First-principles data

PET-OMAD-S (machine-learned potential) run on Ta2NbN3 (space group P-6m2) finished: configurational energy relative to the ordered Imm2 structure containing 50% unlike pairs = 1.177 meV/atom
LDA run on W2MoN3 (space group Amm2) (remark: doubtful: it includes the strain energy of another functional's geometry) finished: configurational energy relative to the ordered Imm2 structure containing 50% unlike pairs = -0.199 meV/atom